We ran TASK on an oxygen vacancy close to the interface between amorphous SiO₂ and (010) β-Ga₂O₃ (5.3 Å into β-Ga₂O₃ from interface 1, site bonded to 3 Ga) (remark: one site in one model; shallow levels aren't counted) and found that its favoured charge state q at EF = E_VBM of β-Ga₂O₃ is 2 e and its stable charge state at EF = CBM of β-Ga₂O₃ is 0.00 e.
When an O vacancy with added 2 F near the interface of amorphous Al2O3 on β-Ga2O3(-201) (0.7 Å into the amorphous Al2O3 from interface 2) is calculated with TASK (remark: one site in one model; shallow levels aren't counted; includes a wider rearrangement of the stack), the favoured charge state q at EF = E_VBM of β-Ga₂O₃ is 1 e and the stable charge state at EF = CBM of β-Ga₂O₃ is 0.00 e.